DFT results

## Ca4AsNbS8 (space group C2/m)
DFT-PBE results
average of the 6 shortest interatomic distances from the As site: 2.524 Å